In3BP3As (space group #38) by PET-MAD-S 1.6 (machine-learned potential) → bulk modulus 72 GPa
ordered Hf0.5Zr0.5Au4 (space group #83) by PBEsol → bulk modulus 173 GPa